SnSi3CGe3 [Amm2], -1% uniaxial strain along [010] by PW91+SOC => N(E) within ~0.2 eV of E_F 0.240 states/eV per atom
tetragonal CuSn3O4 [P4mm, No. 99], +1.6% biaxial strain in the (001) plane, other dimensions held by r2SCAN+D3(BJ) => N(E) within ~0.2 eV of E_F 0.209 states/eV per atom, E_strained − E_unstrained 5.448 meV atom⁻¹, ⟨σ_∥⟩ (tension positive) 3.550 GPa
monoclinic InGaTeSe [P2/m, No. 10] by WC => N(E) within ~0.4 eV of E_F 0.377 states/eV per atom
V3AlO6 [R3] by GGA-PBE => net spin moment 0.20 μB/atom
1T-hafnium diselenide [P-3m1, No. 164], +3% shear strain between [11-20] and [0001] by optB88-vdW => E_strained − E_unstrained 0.739 meV atom⁻¹, τ 0.315 GPa
hcp copper [P6_3/mmc, No. 194], +1% uniaxial strain along [11-20] by EAM (force field) (remark: without LO-TO splitting) => ω_max(Γ) 255 cm⁻¹
Al4P2AsSb [P-42m] by GGA-PBEsol => elastic stiffness coefficient c33 107.6 GPa, elastic stiffness coefficient c44 49.32 GPa, Poisson's ratio (Voigt–Reuss–Hill average) 0.275, empirically predicted hardness H_V 5.825 GPa, polycrystalline longitudinal sound velocity 6.138 km s⁻¹, transverse sound velocity v_t of the polycrystalline aggregate 3.422 km s⁻¹
tetragonal BaCrO2 [P4/mmm, No. 123], -3% biaxial strain in the (001) plane by GGA-PBEsol => largest local spin magnetic moment μ_spin 2.695 μ_B
WMoTe4, 2D form, +1.2% biaxial strain in its plane by HSE06@PBE => electron affinity (EA) 3.50 eV
WMoSe4, 2D form, on the lattice of WMoS4 by LAK => electron affinity (EA) 3.63 eV
Ba2NbSnO6 [P4/mmm] by SevenNet-l3i5 (machine-learned potential) (remark: without LO-TO splitting) => ω_max(Γ) 554 cm⁻¹
tetragonal Fe2Co3Ag3 [P4mm, No. 99], -0.75% uniaxial strain along [001] by r2SCAN+rVV10 => net spin moment 1.42 μB/atom
K2RuCl3Br3 [R3m] by GGA-PBE => volumetric mass density 3.240 g/cm3, avg. NN distance r_NN 2.674 angstrom, unit-cell edge length a 7.269 angstrom, c-axis lattice parameter 17.65 angstrom, mean Ru-site bond distance (CN = 6) 2.423 angstrom
MnP-type platinum monogermanide [Pnma, No. 62], +1.6% biaxial strain in the (001) plane by DFT-LDA => N(E) within ~0.2 eV of E_F 0.249 states/eV per atom
cubic Sc2Sn2O7 [Fd-3m, No. 227] by PET-OMat-S (machine-learned potential) => V/N 12.1 A^3/atom
orthorhombic Ni2SiGe [Pmc2_1, No. 26] by GGA-PBE => unit-cell edge length a 3.405 angstrom, unit cell dimension b 5.755 angstrom, c-axis lattice parameter 5.300 angstrom, volumetric mass density 6.974 g/cm3, avg. NN distance r_NN 2.319 angstrom
FeCr2O4 [Fd-3m], +2% biaxial strain in the (001) plane by GGA-PBE => largest local spin magnetic moment μ_spin 3.421 μ_B
monoclinic MgSnO2 [P2_1/m, No. 11] by revPBE+D3(BJ) => electron band mass 0.60 m_e
monoclinic Fe3AuAlB7 [Pm, No. 6] by GGA-PBE => N(E) within ~0.4 eV of E_F 0.362 states/eV per atom, largest local spin magnetic moment μ_spin 0.000 μ_B
orthorhombic PtPd5Si3 [Amm2, No. 38] by r²SCAN => N(E) within ~0.2 eV of E_F 0.199 states/eV per atom
hexagonal Sn3As4 [P6_3/m, No. 176] by SCAN (remark: doubtful: it includes the strain energy of another functional's geometry) => ΔH_f 0.20 eV/atom
trigonal Cd2SSe [P3m1, No. 156] by revPBE+D3(BJ) => calculated bandgap 0.80 eV
tetragonal Sr2NiMoO6 (strontium nickel molybdate) [I4/m, No. 87], +3% uniaxial strain along [100] by GGA-PBEsol (remark: doubtful) => electron band mass 0.66 m_e
Sc5InN6 [Cmmm] by DFT-LDA (remark: doubtful: the gap is so narrow that the bands may be inverted) => harmonic mean of the directional hole effective masses 0.326 m_e
trigonal GeC4Si3 [P3m1, No. 156], at 20 GPa by HSE06@PBE => calculated bandgap 2.01 eV
trigonal MgCd3O4 [P3m1, No. 156], +1% uniaxial strain along [0001], other dimensions held by DFT-LDA => avg. NN distance r_NN 2.093 angstrom, min. Cd–1NN distance 2.159 angstrom, longest Cd bond length in the first coordination shell 2.188 angstrom
monoclinic In5GaAs6 [Pm, No. 6], -1.5% biaxial strain in the (010) plane by PET-OMAD-S (machine-learned potential) => E_strained − E_unstrained 3.934 meV atom⁻¹, ⟨σ_∥⟩ (tension positive) -1.550 GPa
monoclinic Al2TaNbS8 [C2, No. 5], -1.5% biaxial strain in the (001) plane by RPBE => calculated bandgap 1.48 eV
BaSrRu2O6 [Fm-3m] by SevenNet-l3i5 (machine-learned potential) => ΔH_f -1.71 eV/atom
rhombohedral Sr2LaRuO6 [R-3, No. 148] by HSE06@PBE => net spin moment 0.30 μB/atom
tetragonal Cd3S2Se [I4/mmm, No. 139] by GGA-PBE => V/N 21.8 A^3/atom
trigonal Al2B4N3P3 [P3m1, No. 156] by rev-vdW-DF2 => unit-cell edge length a 2.944 angstrom, c-axis lattice parameter 19.34 angstrom, volumetric mass density 2.655 g/cm3, avg. NN distance r_NN 1.836 angstrom